{"compound": "Ti5Pt5Ge2Si3", "space_group": "Imm2", "method": "optB88-vdW", "computed maximum bandgap in the neighbourhood of the Fermi energy [eV]": 0.919, "computed occupied-unoccupied gap [eV]": 0.919}